First-principles data

ZrSi₂Ge₃ (space group No. 119) | PBEsol | formation energy per atom 0.25 eV/atom
Al₂NP (space group No. 160), biaxial ε_∥ = -3%, (0001) plane | MACE-MPA-0 (machine-learned potential) | energy relative to the unstrained structure 17.77 meV/atom | average in-plane stress (tensile positive) -6.218 GPa
WMoTe4 (space group P-3m1) | LDA | computed energy gap 0.70 eV
Nb2Ir3Co3 (space group P-4m2) | MACE-MPA-0 (machine-learned potential) (remark: without LO-TO splitting) | highest-frequency Γ mode without LO–TO splitting 219 cm^-1